- MgPd2Ag in C2/m, No. 12: r2SCAN average volume per atom 16 A^3/atom
- Bi2InO4F in C2/m, No. 12: TASK CBM effective mass 0.51 m₀
- cadmium gallium oxide in P-42m, No. 111: PBEsol (remark: doubtful) reciprocal of the direction-averaged inverse hole effective mass 0.725 m₀
- TaW2Mo in Immm, at 8 GPa: EAM (force field) average volume per atom 16 A^3/atom
- SrZn2Al2 in I4/mmm, No. 139: SevenNet-0 (machine-learned potential) bulk modulus B_0 56 GPa
- CoAgSn4 in P4/mmm, No. 123: LAK electronic density of states near the Fermi level (within about 0.2 eV) 0.557 states/eV per atom
- YAgSe2 in P-3m1, No. 164: LDA E_f -1.2 eV/atom
- AlLaAg2 in R-3m, No. 166: HSE06 E_f -0.3 eV/atom
- HfZrNiS4 in Cm, No. 8: N12 bulk modulus B_0 79 GPa
- Rb2CaMgAs2 in P-4m2, No. 115: PBEsol (remark: doubtful) orientationally averaged electronic relative permittivity ε_r,∞ 6.577, Tr(κ_L)/3 at 300 K 1.487 W/m·K, basal-plane (⊥ c) lattice thermal conductivity at T = 300 K 1.757 W/m·K, c-axis κ_lat at 300 K 0.946 W/m·K, isotropic average of the lattice thermal conductivity tensor at 300 K in the absence of isotopic disorder 1.500 W/m·K, mean long-wavelength refractive index 2.564
- trisilver phosphate in P-3m1, No. 164, +1% uniaxial strain along [11-20]: HSE06 mean transverse normal strain -0.460 %
- rock-salt CaSe in Fm-3m: PET-OMAD-S (machine-learned potential) Poisson's ratio ν_H in the Hill approximation 0.224, polycrystalline longitudinal sound velocity 4.819 km/s, transverse sound velocity v_t of the polycrystalline aggregate 2.874 km/s, Debye temperature derived from elastic moduli 322.8 K
- Pb3Ge3Si2 in Pmm2, No. 25, on the lattice of Sn3Ge3Si2: PBEsol electronic density of states near the Fermi level (within about 0.2 eV) 0.150 states/eV per atom
- Rb2LaScS4 in P2/m, No. 10: MACE-MPA-0 (machine-learned potential) lowest zone-center optical phonon frequency (negative if imaginary) 57.67 1/cm
- ScGaAlN3 in I4mm, No. 107, +1.5% biaxial strain in the (110) plane: r2SCAN calculated E_gap 1.2 eV
- Mg2Y in P6/mmm: r2SCAN ρ_ab (phonon-limited, 300 K) 23.38 μΩ-cm, c-axis electron-phonon resistivity at 300 K 15.32 μΩ-cm, electron-phonon interaction constant lambda 0.337, electron mean free path at 300 K 7.575 nm